First-principles data

| formula | functional | total dipole moment [D] | highest occupied molecular orbital (HOMO) energy [eV] | calculated HOMO-LUMO energy gap [eV] | vibrational zero-point energy [kJ mol⁻¹] | entropy at 298 K and standard pressure [J/(mol K)] | harmonic vibrational frequency of the most intense IR band [cm^-1] |
|---|---|---|---|---|---|---|---|
| gaseous YCp2H | PBE0-D3(BJ) | 2.33 | -6.27 | 4.88 | 451.5 | 434 | 1398 |